| Compound | System | Theory | Remark | Result |
|---|---|---|---|---|
| reaction Ru(C2H5)Cp(CO)2* → RuCp(CO)2* + C2H5* on Ru(0001) precovered with 1.9 (Cp) per nm² | surface cell area 1.59 nm² | harmonic transition-state theory on RPBE//rev-vdW-DF2 | may be too fast, as any rise to the separated fragments isn't counted | log10 of the reaction probability per collision from the gas (300 °C, if the layer doesn't block it) -16.7 |
| [PtCl2(OH)3(H2O)]- (solvent: water) | octahedral coordination, spin singlet | ωB97M-V/SMD//B3LYP-D4 with no outer waters | - | HOMO energy -9.631 eV; LUMO energy (may be a diffuse state) -0.039 eV; continuum solvation energy -295.4 kJ/mol; dipole moment (about the center of mass) 8.00 D |
| aqueous [Pd(NH3)2(OH)(H2O)]⁺ | square planar, singlet | B3LYP-D4/C-PCM with no outer waters | - | shortest bond length from Pd to ammonia 2.032 Å; longest bond length from Pd to ammonia 2.074 Å; bond length from Pd to hydroxide 1.992 Å; bond length from Pd to water 2.107 Å |
| gas-phase reaction Ru(PF3)3 → Ru(PF3)2 + PF3 | - | ωB97M-V//PBE0-D3(BJ) | this method missed its lab check; a ground state's spin is unsure | bond dissociation enthalpy at 298 K 152.7 kJ/mol; Gibbs energy of reaction at 298 K and 1 bar 103 kJ/mol; Gibbs energy of reaction at 500 K and 1 bar 67 kJ/mol; Gibbs energy of reaction at 700 K and 1 bar 32 kJ/mol |
| gaseous CrF | name: chromium monofluoride | B2GP-PLYP-D3(BJ)//ωB97X-D3(BJ) | not checked against measurements | vertical ionization energy 8.01 eV; adiabatic ionization energy 7.92 eV; vertical electron affinity 0.86 eV; adiabatic electron affinity 0.87 eV; anion vertical detachment energy 0.92 eV |
| amorphous In-Ga-Zn oxide (In:Ga:Zn = 2:1:1) | O atom (bonded to 2 In, 1 Ga and 1 Zn; 3.02 Å from the defect) at an O vacancy (charge 0; the missing O was bonded to 3 In and 1 Ga; nearest metals In at 1.5 Å, In at 1.9 Å, Ga at 2.4 Å, In at 2.8 Å and Zn at 3.2 Å) | r²SCAN | not checked against measurements; a learned potential made the glass; includes a lasting rearrangement of the glass; with the core hole its sign may differ | initial-state O 1s binding-energy shift (relative to its element's mean in the defect-free film) 0.74 eV; initial-state O 1s binding-energy shift (relative to the same atom without the defect) 0.50 eV |
| OH-terminated amorphous SiO2 (4.1 OH nm⁻²) | reaction C3H9Si* + H2 → C3H10Si + H* at a full inhibitor layer of (dimethylamino)trimethylsilane (bound by SiMe3(NMe2) + H* → SiC3H9* + C2H7N; 2.8 per nm²), 1.45 nm² supercell | r2SCAN+rVV10 | one patch of a glass that a learned potential made; the slab has a lower form | Bader charge of the reacting O atom at the transition state -1.55 e; Bader charge of the reacting Si atom at the transition state 2.95 e |
| an adlayer of ZrCp on Si-terminated ZrSi2(021) (axes c < a < b) | 1.53 nm² cell | rev-vdW-DF2 | lies above a mixture of thinner and denser layers in rev-vdW-DF2 | work function (4.6 per nm²) 3.45 eV; mean Bader charge per adsorbate (4.6 per nm²) 0.57 e |